| Crystal | Symmetry | Theory | Theoretical minimum vertical band gap [eV] |
|---|---|---|---|
| Al2B2P3Sb | R3m | HSE06 hybrid DFT | 1.461 |